Relaxed structures from a DFT study of Mg on Si's site at the C core of the basal 30° Shockley partial in SiC (P63mc)

They can include metastable forms and reference structures, such as a clean host or a free molecule. Learned potentials proposed many of the starting structures, and made any amorphous part.

The defect in the dipole's cell (C448MgSi447, charge -1, net moment 1 μB), relaxed in r2SCAN:
896
Lattice="19.1785 -20.1684 -0.681 18.2296 20.1684 0.7312 0 0 12.3107" pbc="T T T"
Si 20.816 -2.199 0.129
C 15.394 -0.327 0.076
C 17.27 -17.957 0.196
Si 20.844 -17.336 0.204
C 20.896 -5.352 0.239
Si 19.104 -4.728 0.224
C 19.051 -2.833 0.151
C 24.431 -2.799 0.183
Si 15.486 -2.216 0.18
Si 26.207 -2.137 0.196
C 15.553 -15.435 0.287
C 20.89 -15.443 0.256
Si 19.118 -14.811 0.264
C 19.142 -12.914 0.293
C 24.499 -12.917 0.322
Si 15.586 -12.289 0.324
Si 20.928 -12.291 0.295
C 15.593 -10.405 0.323
C 20.933 -10.398 0.304
Si 17.369 -9.772 0.301
Si 22.715 -9.762 0.327
C 12.032 -7.896 0.348
C 17.361 -7.879 0.281
C 22.705 -7.859 0.319
Si 15.581 -7.26 0.293
Si 20.918 -7.244 0.283
C 15.56 -5.375 0.262
Si 13.778 -4.754 0.298
Si 24.472 -4.695 0.278
C 13.736 -2.859 0.256
Si 10.223 -2.335 0.281
C 13.806 -12.905 0.363
C 10.257 -10.395 0.423
C 26.288 -10.396 0.39
Si 12.036 -9.776 0.371
Si 10.25 -7.287 0.409
Si 26.284 -7.209 0.395
C 10.245 -5.418 0.407
C 26.28 -5.297 0.36
Si 28.071 -9.764 0.457
C 28.066 -7.85 0.481
Si 8.471 -4.78 0.492
Si 29.895 -4.697 0.546
C 8.467 -2.903 0.534
C 31.673 -5.348 0.6
C 29.939 -2.8 0.605
C 3.217 -2.848 0.67
Si 5.003 -2.226 0.655
Si 31.754 -2.191 0.693
Mg 8.686 0.25 0.696
C 5.08 -0.335 0.763
C 31.879 -0.296 0.84
Si 3.337 0.307 0.786
Si 35.422 0.321 0.842
Si 30.142 0.344 0.912
C 3.431 2.2 0.887
C 30.202 2.242 1.026
Si 7.094 2.797 0.987
Si 33.741 2.845 0.964
C 7.083 4.71 1.016
Si 5.307 5.344 0.978
Si 7.112 7.865 1.05
C 8.889 2.299 1.086
Si 28.48 2.97 1.142
Si 10.694 5.31 1.141
Si 32.019 5.373 1.069
C 10.692 7.227 1.134
C 28.491 4.825 1.162
Si 26.71 5.419 1.239
C 26.709 7.294 1.23
Si 12.472 7.859 1.212
Si 28.488 7.902 1.17
C 12.466 9.76 1.221
Si 24.926 10.396 1.225
C 24.927 12.274 1.219
C 24.998 2.252 1.315
C 12.497 4.692 1.265
C 23.182 4.751 1.321
Si 16.075 5.351 1.329
Si 21.404 5.372 1.342
C 16.052 7.248 1.286
C 21.384 7.263 1.309
Si 17.827 7.876 1.306
Si 23.153 7.895 1.283
C 17.818 9.765 1.294
C 23.149 9.772 1.264
Si 14.249 10.393 1.265
Si 19.596 10.399 1.293
C 14.254 12.294 1.285
C 19.603 12.291 1.3
Si 12.473 12.926 1.251
Si 17.828 12.916 1.31
Si 23.157 12.904 1.268
C 17.852 14.805 1.342
C 23.17 14.779 1.301
Si 16.082 15.44 1.342
Si 21.411 15.43 1.339
Si 25.072 0.352 1.436
C 14.34 2.194 1.42
C 19.706 2.216 1.426
Si 12.518 2.792 1.361
Si 17.917 2.838 1.424
Si 23.223 2.864 1.37
C 17.865 4.727 1.358
C 16.131 17.335 1.404
Si 17.923 17.964 1.422
C 23.342 -0.297 1.524
Si 19.805 0.321 1.531
C 18.001 19.859 1.502
C 18.058 -0.321 1.568
Si 14.437 0.303 1.583
C 19.932 -17.959 1.728
Si 18.17 -17.329 1.744
C 16.391 -2.845 1.719
C 21.729 -2.822 1.691
Si 18.147 -2.209 1.677
Si 23.5 -2.181 1.687
C 12.634 -0.344 1.664
C 18.216 -15.439 1.797
Si 16.449 -14.806 1.825
Si 21.795 -14.815 1.805
C 21.818 -12.913 1.834
Si 18.253 -12.29 1.835
C 18.26 -10.401 1.839
Si 20.039 -9.768 1.839
C 14.693 -7.881 1.841
C 20.03 -7.871 1.824
Si 18.247 -7.252 1.813
C 18.224 -5.364 1.774
C 23.581 -5.333 1.819
Si 16.438 -4.738 1.783
Si 21.781 -4.717 1.773
C 27.206 -2.72 1.816
Si 12.812 -2.226 1.782
C 16.472 -12.913 1.854
Si 12.925 -12.277 1.912
Si 23.607 -12.291 1.857
C 12.928 -10.4 1.902
C 23.609 -10.392 1.874
Si 14.702 -9.771 1.863
Si 25.394 -9.757 1.919
C 25.387 -7.844 1.923
Si 12.91 -7.265 1.874
Si 23.597 -7.229 1.863
C 12.89 -5.378 1.853
Si 11.106 -4.753 1.925
Si 27.191 -4.653 1.905
C 11.052 -2.821 1.915
Si 9.364 -9.777 1.97
C 9.361 -7.904 1.954
Si 7.587 -7.278 2.017
Si 28.965 -7.221 2.038
C 7.594 -5.407 2.041
C 28.975 -5.314 2.054
Si 5.833 -4.753 2.105
Si 7.638 -2.229 2.147
Si 29.052 -2.158 2.146
Si 32.582 -4.72 2.163
C 5.86 -2.873 2.17
C 32.632 -2.823 2.231
Si 2.349 -2.208 2.221
Si 34.432 -2.2 2.27
C 2.417 -0.314 2.303
Si 0.669 0.318 2.322
Si 6.012 0.279 2.326
Si 27.635 0.549 2.348
C 7.691 -0.414 2.385
C 34.52 -0.305 2.37
Si 32.763 0.33 2.405
Si 4.352 2.821 2.446
C 29.273 -0.292 2.456
C 6.12 2.182 2.472
C 32.845 2.22 2.498
C 4.392 4.719 2.499
Si 9.769 2.779 2.646
Si 31.093 2.861 2.567
C 31.126 4.749 2.614
Si 8.005 5.323 2.577
C 8.008 7.237 2.596
C 27.62 2.368 2.705
C 9.805 4.698 2.671
Si 29.371 5.417 2.693
C 29.377 7.293 2.701
Si 9.794 7.857 2.665
C 9.788 9.765 2.687
Si 25.852 2.917 2.824
C 25.827 4.789 2.797
Si 13.393 5.334 2.806
Si 24.054 5.395 2.844
C 13.376 7.238 2.767
C 24.043 7.279 2.82
Si 15.153 7.868 2.814
Si 20.493 7.883 2.846
Si 25.818 7.901 2.775
C 15.145 9.762 2.81
C 20.485 9.768 2.83
C 25.815 9.773 2.756
Si 11.57 10.398 2.751
Si 16.926 10.395 2.831
Si 22.261 10.4 2.809
C 11.57 12.306 2.776
C 16.932 12.292 2.844
C 22.266 12.285 2.811
Si 15.153 12.918 2.833
Si 20.495 12.914 2.84
C 11.607 2.155 2.905
C 22.356 2.229 2.928
Si 15.237 2.826 2.948
C 15.191 4.717 2.869
C 20.527 4.735 2.892
Si 18.745 5.361 2.889
C 18.721 7.255 2.851
C 15.178 14.81 2.865
C 20.515 14.799 2.872
Si 18.75 15.436 2.891
C 26.053 -0.247 2.989
Si 22.445 0.335 3.044
C 17.038 2.207 2.972
Si 20.576 2.847 2.95
C 18.793 17.329 2.95
C 15.395 -0.332 3.115
C 20.699 -0.311 3.088
Si 17.143 0.311 3.079
C 19.049 -2.834 3.231
Si 15.484 -2.22 3.242
Si 20.813 -2.199 3.208
C 17.27 -17.956 3.274
Si 20.837 -17.331 3.281
C 20.886 -15.439 3.334
Si 19.115 -14.809 3.341
C 15.56 -5.375 3.336
C 20.895 -5.353 3.318
Si 19.103 -4.728 3.302
C 13.735 -2.864 3.309
C 24.447 -2.786 3.26
Si 26.235 -2.117 3.28
Si 11.767 0.27 3.281
C 15.553 -15.434 3.364
C 13.807 -12.905 3.44
C 19.141 -12.912 3.37
C 24.499 -12.918 3.399
Si 15.586 -12.289 3.4
Si 20.927 -12.29 3.373
C 15.593 -10.404 3.397
C 20.932 -10.397 3.382
Si 12.037 -9.776 3.447
Si 17.369 -9.772 3.378
Si 22.714 -9.762 3.405
C 12.033 -7.896 3.425
C 17.361 -7.879 3.357
C 22.705 -7.86 3.397
Si 15.581 -7.26 3.37
Si 20.917 -7.244 3.361
C 26.282 -5.297 3.436
Si 13.778 -4.755 3.369
Si 24.478 -4.689 3.355
C 10.257 -10.393 3.5
C 26.288 -10.396 3.469
Si 28.071 -9.763 3.535
Si 10.252 -7.288 3.475
Si 26.285 -7.209 3.472
C 10.247 -5.421 3.476
C 28.067 -7.85 3.558
Si 8.474 -4.793 3.579
Si 29.894 -4.698 3.629
C 8.473 -2.933 3.649
Si 10.213 -2.309 3.578
C 31.672 -5.347 3.678
C 3.213 -2.847 3.745
C 29.935 -2.801 3.696
Si 4.992 -2.214 3.726
Si 31.749 -2.186 3.777
C 5.039 -0.322 3.83
C 31.86 -0.292 3.936
Si 3.312 0.314 3.857
Si 8.552 0.257 3.867
Si 35.423 0.322 3.92
Si 30.102 0.352 4.007
C 3.421 2.207 3.963
Si 7.037 2.804 4.043
Si 33.741 2.846 4.041
C 8.813 2.149 4.117
C 30.205 2.24 4.11
C 7.083 4.704 4.092
Si 5.302 5.345 4.053
Si 32.02 5.374 4.147
Si 7.112 7.865 4.128
C 10.2 -0.501 4.155
Si 28.475 2.927 4.229
C 28.486 4.801 4.244
Si 10.703 5.322 4.219
C 10.696 7.234 4.218
Si 28.488 7.904 4.248
C 12.506 4.7 4.339
Si 26.712 5.413 4.317
C 26.71 7.291 4.307
Si 12.475 7.862 4.292
C 12.467 9.762 4.299
C 23.149 9.773 4.342
Si 14.25 10.394 4.343
Si 24.926 10.397 4.301
C 24.927 12.276 4.295
Si 12.473 12.926 4.329
Si 23.157 12.907 4.344
C 24.998 2.261 4.389
Si 12.535 2.804 4.426
Si 23.224 2.865 4.445
C 17.865 4.725 4.436
C 23.182 4.752 4.398
Si 16.075 5.35 4.407
Si 21.404 5.372 4.419
C 16.052 7.247 4.364
C 21.384 7.263 4.386
Si 17.827 7.876 4.383
Si 23.153 7.895 4.36
C 17.818 9.765 4.372
Si 19.596 10.398 4.371
C 14.254 12.295 4.363
C 19.602 12.291 4.378
Si 17.828 12.916 4.388
C 17.852 14.805 4.42
C 23.17 14.786 4.375
Si 16.082 15.439 4.42
Si 21.409 15.432 4.415
Si 25.112 0.369 4.496
C 14.36 2.196 4.493
C 19.704 2.215 4.504
Si 17.915 2.835 4.502
C 16.131 17.334 4.481
Si 17.923 17.964 4.5
C 18.04 -0.32 4.645
C 23.362 -0.289 4.584
Si 14.53 0.301 4.648
Si 19.795 0.32 4.608
C 18.001 19.86 4.581
C 12.841 -0.364 4.726
C 19.931 -17.958 4.807
Si 18.168 -17.329 4.823
Si 21.783 -4.716 4.849
C 16.381 -2.843 4.795
C 21.733 -2.819 4.765
Si 18.14 -2.209 4.754
Si 23.504 -2.174 4.759
C 18.215 -15.439 4.876
Si 16.448 -14.806 4.904
Si 21.792 -14.811 4.883
C 16.471 -12.912 4.932
C 21.817 -12.912 4.911
Si 18.253 -12.29 4.914
Si 23.608 -12.294 4.936
C 18.259 -10.401 4.917
Si 14.707 -9.778 4.941
Si 20.039 -9.768 4.917
C 14.705 -7.895 4.918
C 20.029 -7.871 4.902
Si 18.245 -7.253 4.891
Si 23.597 -7.229 4.939
C 12.927 -5.421 4.93
C 18.221 -5.364 4.852
C 23.582 -5.333 4.893
Si 16.434 -4.737 4.86
C 27.197 -2.729 4.897
Si 12.867 -2.258 4.859
Si 12.925 -12.276 4.988
C 12.929 -10.399 4.979
C 23.61 -10.394 4.952
Si 9.365 -9.774 5.047
Si 25.394 -9.757 4.997
C 9.364 -7.897 5.03
C 25.388 -7.844 5.001
Si 12.929 -7.287 4.952
Si 11.151 -4.838 5
Si 27.188 -4.656 4.983
C 11.166 -3.009 4.992
Si 7.586 -7.281 5.095
Si 28.965 -7.222 5.116
C 7.587 -5.413 5.119
C 28.973 -5.318 5.132
Si 5.828 -4.755 5.181
Si 32.583 -4.722 5.24
C 5.841 -2.87 5.246
Si 7.601 -2.243 5.198
Si 29.022 -2.147 5.225
C 32.636 -2.826 5.306
Si 2.351 -2.207 5.301
Si 34.434 -2.2 5.347
C 7.609 -0.354 5.346
C 2.42 -0.312 5.389
C 34.526 -0.305 5.445
Si 0.668 0.318 5.405
Si 5.922 0.301 5.389
C 29.161 -0.262 5.517
Si 32.774 0.331 5.474
C 6.099 2.191 5.547
Si 4.335 2.831 5.524
C 32.849 2.221 5.576
Si 31.097 2.863 5.641
C 4.388 4.723 5.577
Si 8.005 5.312 5.65
Si 9.793 2.742 5.7
C 9.801 4.662 5.72
C 31.127 4.751 5.691
C 8.01 7.229 5.673
Si 9.794 7.857 5.743
C 27.591 2.372 5.778
Si 29.372 5.419 5.762
C 13.377 7.235 5.846
C 29.378 7.294 5.775
C 9.787 9.764 5.765
C 25.816 9.774 5.832
Si 11.57 10.397 5.828
C 10.245 -0.517 5.897
Si 25.837 2.927 5.899
C 15.192 4.716 5.95
C 25.822 4.796 5.876
Si 13.395 5.331 5.886
Si 24.051 5.399 5.921
C 18.722 7.255 5.928
C 24.042 7.281 5.897
Si 15.154 7.868 5.892
Si 20.493 7.884 5.924
Si 25.818 7.902 5.852
C 15.144 9.762 5.887
C 20.486 9.769 5.907
Si 16.926 10.395 5.909
Si 22.262 10.401 5.886
C 11.569 12.305 5.854
C 16.932 12.292 5.922
C 22.267 12.288 5.888
Si 15.153 12.917 5.911
Si 20.495 12.915 5.917
C 15.179 14.808 5.943
C 25.947 -0.285 6.045
C 11.641 2.157 5.956
C 22.36 2.229 6.005
Si 15.237 2.825 6.027
Si 20.578 2.847 6.027
C 20.529 4.735 5.969
Si 18.746 5.361 5.966
C 20.516 14.8 5.95
Si 18.75 15.437 5.969
C 18.794 17.33 6.029
Si 22.456 0.335 6.111
Si 27.589 0.553 6.142
C 17.039 2.207 6.054
C 15.399 -0.33 6.224
C 20.707 -0.311 6.16
Si 11.869 0.266 6.182
Si 17.146 0.312 6.176
C 19.051 -2.834 6.305
C 24.431 -2.799 6.339
Si 15.491 -2.219 6.332
Si 20.816 -2.199 6.283
C 17.269 -17.956 6.353
Si 20.838 -17.334 6.361
C 15.553 -15.435 6.443
C 20.888 -15.441 6.412
Si 19.116 -14.81 6.42
C 19.142 -12.913 6.448
C 17.362 -7.88 6.436
Si 15.583 -7.262 6.448
Si 20.918 -7.244 6.438
C 15.563 -5.377 6.417
C 20.896 -5.353 6.394
Si 19.104 -4.729 6.378
Si 24.472 -4.695 6.433
C 13.745 -2.866 6.407
Si 26.207 -2.137 6.352
C 13.806 -12.905 6.518
C 24.503 -12.925 6.477
Si 15.586 -12.289 6.479
Si 20.928 -12.291 6.451
C 15.593 -10.405 6.477
C 20.932 -10.398 6.46
C 26.288 -10.4 6.546
Si 12.037 -9.778 6.526
Si 17.37 -9.773 6.456
Si 22.715 -9.763 6.483
C 12.034 -7.898 6.503
C 22.705 -7.86 6.474
C 26.28 -5.296 6.515
Si 13.782 -4.758 6.451
Si 10.248 -2.324 6.469
C 10.258 -10.396 6.577
Si 28.07 -9.763 6.613
C 28.066 -7.85 6.637
Si 10.252 -7.291 6.561
Si 26.284 -7.209 6.551
C 10.249 -5.424 6.559
Si 8.477 -4.79 6.642
Si 29.895 -4.697 6.701
C 8.488 -2.916 6.683
C 31.673 -5.348 6.755
C 3.217 -2.846 6.826
C 29.939 -2.8 6.761
Si 4.998 -2.22 6.811
Si 31.754 -2.191 6.848
Si 8.665 0.247 6.761
C 5.066 -0.329 6.925
Si 3.323 0.311 6.947
C 31.879 -0.296 6.995
Si 35.419 0.322 7
C 3.425 2.203 7.044
Si 30.142 0.344 7.067
Si 7.055 2.783 7.113
Si 33.741 2.845 7.12
Si 5.307 5.336 7.131
C 8.855 2.117 7.167
C 30.202 2.242 7.182
C 7.093 4.686 7.166
Si 32.019 5.373 7.225
Si 7.114 7.861 7.205
Si 28.48 2.97 7.297
C 28.491 4.825 7.318
Si 10.697 5.298 7.291
C 10.692 7.217 7.29
Si 28.488 7.902 7.325
C 12.501 4.689 7.418
Si 26.71 5.418 7.395
C 16.054 7.248 7.442
C 26.709 7.294 7.385
Si 12.473 7.856 7.368
Si 23.153 7.894 7.438
C 12.465 9.758 7.376
C 17.818 9.766 7.449
C 23.149 9.772 7.419
Si 14.249 10.392 7.42
Si 19.596 10.399 7.448
Si 24.925 10.395 7.379
C 14.253 12.293 7.44
C 24.926 12.272 7.372
Si 12.472 12.926 7.407
Si 23.158 12.907 7.422
C 24.998 2.252 7.47
Si 12.526 2.788 7.506
Si 23.223 2.864 7.525
C 17.867 4.727 7.513
C 23.182 4.751 7.476
Si 16.078 5.351 7.484
Si 21.404 5.371 7.497
C 21.384 7.262 7.464
Si 17.828 7.877 7.461
C 19.602 12.291 7.456
Si 17.828 12.916 7.466
C 17.851 14.805 7.498
C 23.172 14.788 7.454
Si 16.081 15.439 7.497
Si 21.41 15.431 7.494
Si 25.072 0.352 7.591
C 14.347 2.191 7.573
C 19.708 2.216 7.581
Si 17.919 2.837 7.579
C 16.13 17.334 7.56
Si 17.921 17.965 7.578
C 18.062 -0.321 7.721
C 23.341 -0.297 7.679
Si 14.461 0.298 7.737
Si 19.807 0.321 7.685
C 17.995 19.859 7.661
C 21.728 -2.822 7.846
Si 18.149 -2.21 7.832
Si 23.499 -2.181 7.842
C 12.684 -0.357 7.814
C 19.933 -17.959 7.886
Si 18.17 -17.329 7.901
C 18.225 -5.365 7.929
Si 16.441 -4.739 7.938
Si 21.781 -4.717 7.928
C 16.395 -2.847 7.873
Si 12.833 -2.241 7.936
C 18.217 -15.439 7.953
Si 16.449 -14.806 7.981
Si 21.798 -14.818 7.961
C 16.472 -12.914 8.01
C 21.821 -12.917 7.988
Si 18.254 -12.291 7.991
Si 23.61 -12.296 8.013
C 18.26 -10.402 7.995
C 23.61 -10.396 8.029
Si 14.704 -9.774 8.019
Si 20.04 -9.769 7.995
C 14.697 -7.885 7.996
C 20.03 -7.872 7.979
Si 12.915 -7.272 8.03
Si 18.248 -7.253 7.968
Si 23.597 -7.229 8.018
C 12.899 -5.389 8.008
C 23.581 -5.333 7.974
C 27.206 -2.72 7.972
Si 12.925 -12.278 8.067
C 12.929 -10.402 8.057
Si 9.364 -9.78 8.124
Si 25.394 -9.759 8.075
C 9.361 -7.908 8.107
C 25.387 -7.845 8.079
Si 11.118 -4.774 8.076
Si 27.191 -4.653 8.06
C 11.081 -2.86 8.064
Si 7.587 -7.284 8.169
Si 28.965 -7.221 8.193
C 7.596 -5.415 8.19
C 28.975 -5.315 8.209
Si 5.839 -4.753 8.259
Si 32.581 -4.721 8.318
C 5.877 -2.862 8.32
Si 7.669 -2.262 8.265
Si 29.051 -2.158 8.301
C 7.836 -0.373 8.341
C 32.631 -2.824 8.386
Si 2.348 -2.208 8.377
Si 34.431 -2.2 8.426
C 2.415 -0.314 8.462
C 34.518 -0.305 8.527
Si 0.667 0.318 8.481
Si 6.036 0.278 8.45
Si 27.635 0.549 8.503
C 29.273 -0.292 8.612
Si 32.762 0.33 8.561
C 6.133 2.17 8.621
Si 4.354 2.814 8.601
C 32.845 2.219 8.654
Si 31.093 2.861 8.723
C 4.399 4.711 8.654
Si 8.005 5.305 8.731
Si 9.784 2.721 8.799
C 9.797 4.647 8.797
C 31.126 4.749 8.77
Si 29.371 5.417 8.849
C 8.01 7.224 8.75
Si 9.794 7.854 8.817
C 9.787 9.762 8.84
C 27.62 2.368 8.86
C 13.377 7.235 8.921
C 29.377 7.293 8.856
Si 25.817 7.9 8.93
C 25.815 9.772 8.91
Si 11.569 10.396 8.906
C 11.569 12.304 8.931
C 11.62 2.135 9.045
Si 25.852 2.917 8.979
C 15.194 4.716 9.023
C 20.528 4.735 9.048
C 25.827 4.789 8.952
Si 13.396 5.331 8.959
Si 18.745 5.361 9.045
Si 24.054 5.395 8.999
C 18.721 7.255 9.007
C 24.043 7.279 8.975
Si 15.154 7.868 8.969
Si 20.493 7.883 9.001
C 15.145 9.761 8.965
C 20.485 9.768 8.985
Si 16.925 10.395 8.986
Si 22.262 10.4 8.963
C 16.931 12.292 9
C 22.266 12.286 8.964
Si 15.153 12.917 8.989
Si 20.495 12.914 8.995
C 15.177 14.809 9.021
C 20.515 14.799 9.027
Si 18.749 15.436 9.046
C 26.053 -0.247 9.145
C 17.041 2.207 9.127
C 22.357 2.229 9.084
Si 15.241 2.826 9.101
Si 20.577 2.847 9.106
C 18.793 17.329 9.105
C 20.699 -0.311 9.244
Si 17.154 0.312 9.235
Si 22.445 0.335 9.199
C 15.413 -0.334 9.271
C 17.27 -17.957 9.43
Si 20.846 -17.336 9.438
C 19.049 -2.833 9.387
C 24.447 -2.786 9.415
Si 15.492 -2.222 9.399
Si 20.813 -2.199 9.364
Si 26.235 -2.117 9.435
Si 11.82 0.249 9.395
C 15.554 -15.435 9.52
C 20.891 -15.444 9.489
Si 19.118 -14.811 9.497
C 19.142 -12.914 9.526
Si 20.929 -12.292 9.528
C 20.932 -10.399 9.537
Si 17.37 -9.773 9.533
C 17.363 -7.88 9.513
Si 15.583 -7.263 9.525
Si 20.918 -7.244 9.517
C 15.564 -5.378 9.492
C 20.895 -5.353 9.474
Si 13.783 -4.761 9.525
Si 19.103 -4.729 9.458
Si 24.478 -4.689 9.51
C 13.747 -2.87 9.467
C 13.807 -12.906 9.595
C 24.502 -12.925 9.555
Si 15.587 -12.29 9.556
C 15.593 -10.406 9.552
C 26.288 -10.399 9.623
Si 12.038 -9.779 9.602
Si 22.714 -9.763 9.56
C 12.036 -7.901 9.58
C 22.705 -7.861 9.552
Si 10.254 -7.298 9.63
Si 26.285 -7.209 9.627
C 10.252 -5.435 9.628
C 26.282 -5.297 9.591
C 10.257 -10.394 9.656
Si 28.071 -9.765 9.689
C 28.066 -7.851 9.713
Si 8.478 -4.81 9.725
Si 10.238 -2.356 9.69
C 31.672 -5.348 9.833
Si 29.894 -4.698 9.784
C 8.486 -2.953 9.776
C 3.218 -2.848 9.896
C 29.935 -2.801 9.851
Si 5.002 -2.224 9.881
Si 31.748 -2.186 9.933
C 5.079 -0.331 9.961
Si 8.616 0.226 9.988
Si 3.334 0.31 10.004
C 31.859 -0.292 10.091
Si 35.424 0.321 10.077
C 3.437 2.2 10.121
C 10.271 -0.55 10.205
Si 30.102 0.352 10.162
Si 7.056 2.784 10.206
Si 33.742 2.845 10.197
C 7.091 4.689 10.248
Si 5.309 5.335 10.211
C 8.832 2.118 10.273
C 30.205 2.24 10.266
Si 32.02 5.373 10.302
Si 7.114 7.861 10.283
Si 28.475 2.927 10.384
C 28.486 4.801 10.399
Si 10.701 5.308 10.363
C 10.695 7.225 10.361
Si 12.474 7.858 10.443
Si 28.487 7.904 10.403
C 24.998 2.261 10.544
C 12.506 4.693 10.488
Si 26.712 5.413 10.473
C 16.052 7.247 10.52
C 21.384 7.263 10.542
C 26.71 7.291 10.463
Si 17.827 7.876 10.539
Si 23.153 7.895 10.516
C 12.466 9.759 10.454
C 17.818 9.765 10.527
C 23.149 9.772 10.497
Si 14.249 10.393 10.498
Si 19.596 10.398 10.526
Si 24.926 10.396 10.457
C 14.253 12.294 10.518
C 19.603 12.291 10.533
C 24.928 12.275 10.45
Si 12.472 12.925 10.485
Si 17.828 12.916 10.543
Si 23.158 12.905 10.497
C 23.171 14.783 10.525
C 14.363 2.196 10.646
Si 12.536 2.799 10.578
Si 23.224 2.865 10.601
C 17.865 4.725 10.592
C 23.182 4.752 10.553
Si 16.075 5.349 10.563
Si 21.404 5.372 10.574
C 17.852 14.804 10.575
Si 16.082 15.439 10.575
Si 21.41 15.43 10.569
C 16.132 17.334 10.637
C 23.362 -0.289 10.74
Si 25.112 0.369 10.652
C 19.705 2.215 10.66
Si 17.915 2.836 10.658
Si 17.923 17.964 10.655
C 18.001 19.859 10.738
C 18.042 -0.319 10.804
Si 14.549 0.304 10.801
Si 19.796 0.32 10.766
C 21.733 -2.819 10.921
Si 18.141 -2.208 10.912
Si 23.504 -2.174 10.915
C 12.866 -0.36 10.867
C 19.936 -17.961 10.962
Si 18.172 -17.331 10.978
C 18.218 -15.44 11.03
Si 21.798 -14.817 11.039
Si 18.245 -7.253 11.046
C 18.221 -5.364 11.008
C 23.582 -5.333 11.048
Si 16.434 -4.737 11.017
Si 21.783 -4.716 11.004
C 16.382 -2.842 10.955
Si 12.871 -2.259 11.011
Si 16.449 -14.807 11.059
C 16.471 -12.913 11.088
C 21.82 -12.916 11.066
Si 12.925 -12.276 11.144
Si 18.254 -12.291 11.069
Si 23.608 -12.293 11.091
C 12.929 -10.4 11.136
C 18.26 -10.402 11.072
C 23.61 -10.393 11.106
Si 14.708 -9.779 11.096
Si 20.039 -9.769 11.072
C 14.707 -7.897 11.074
C 20.029 -7.871 11.057
Si 12.931 -7.291 11.108
Si 23.597 -7.229 11.094
C 12.931 -5.427 11.087
Si 27.188 -4.656 11.139
C 11.173 -3.033 11.131
C 27.197 -2.73 11.053
Si 9.365 -9.775 11.204
Si 25.394 -9.758 11.152
C 9.365 -7.898 11.187
C 25.388 -7.844 11.156
Si 11.154 -4.855 11.154
Si 7.587 -7.282 11.252
Si 28.965 -7.223 11.271
C 7.589 -5.414 11.274
C 28.973 -5.318 11.288
Si 5.823 -4.767 11.337
Si 7.598 -2.279 11.321
C 7.601 -0.461 11.313
Si 32.583 -4.722 11.395
C 5.834 -2.895 11.398
Si 29.022 -2.147 11.38
C 32.636 -2.827 11.461
Si 2.357 -2.21 11.454
Si 34.434 -2.2 11.502
C 2.436 -0.315 11.536
Si 5.976 0.279 11.546
C 34.526 -0.306 11.601
Si 0.678 0.316 11.557
Si 32.774 0.331 11.629
C 29.161 -0.262 11.673
C 6.134 2.174 11.714
C 32.849 2.221 11.731
Si 4.36 2.818 11.686
C 4.396 4.715 11.733
C 10.353 -0.605 11.794
Si 31.097 2.863 11.797
C 31.127 4.75 11.847
Si 8.007 5.314 11.811
C 8.009 7.231 11.827
C 27.591 2.372 11.934
Si 9.791 2.757 11.901
C 9.808 4.682 11.864
Si 29.372 5.419 11.918
C 29.378 7.294 11.931
Si 9.794 7.854 11.894
C 9.788 9.762 11.918
C 25.822 4.796 12.032
Si 13.39 5.328 12.041
C 13.374 7.234 12
Si 15.152 7.867 12.047
Si 25.818 7.902 12.007
C 15.144 9.761 12.043
C 25.816 9.774 11.988
Si 11.57 10.396 11.983
Si 22.262 10.4 12.041
C 11.569 12.305 12.009
C 22.267 12.287 12.042
C 11.643 2.169 12.111
Si 25.837 2.928 12.054
C 15.189 4.716 12.105
C 20.528 4.735 12.125
Si 18.745 5.361 12.122
Si 24.051 5.399 12.077
C 18.721 7.255 12.084
C 24.042 7.282 12.053
Si 20.493 7.883 12.079
C 20.486 9.768 12.063
Si 16.925 10.395 12.064
C 16.932 12.291 12.077
Si 15.154 12.917 12.066
Si 20.496 12.915 12.072
C 15.179 14.808 12.098
C 20.517 14.8 12.104
Si 18.751 15.437 12.124
C 25.947 -0.284 12.201
C 17.036 2.208 12.21
C 22.36 2.229 12.161
Si 15.234 2.826 12.184
Si 20.578 2.847 12.183
C 18.797 17.33 12.183
C 20.707 -0.311 12.317
Si 11.869 0.288 12.309
Si 17.143 0.313 12.336
Si 22.456 0.335 12.267
Si 27.589 0.553 12.297
